Computed values

SrMgIn3 (space group I-4m2)
functional: r2SCAN+rVV10
atomic volume: 27.5 Å^3/atom